Calculated properties

Within SevenNet-l3i5 (machine-learned potential), Hf substituting for Y in MgY2Sn9 (P4/mmm) (1 in 4) is found to have a substitutional energy of 1.67 eV.

Within hybrid DFT (HSE06), Fe_{Ni} (site 1 of 2) in hexagonal Ni6CuGe (P-6m2) (substitution level 1/18) (remark: doubtful: it includes the strain energy of another functional's geometry) is found to have a substitutional energy of -0.49 eV.

Within vdW-DF-C09, Fe_{Cd} in rocksalt CdS (Fm-3m) (substitution level 1/27) (remark: doubtful: it includes the strain energy of another functional's geometry) is found to have a substitutional energy of 1.08 eV.

Within r²SCAN+D3(BJ)+SOC, I substituting for Br in cubic CsYbBr3 (Pm-3m) (1 in 24) is found to have a substitutional energy of 0.73 eV.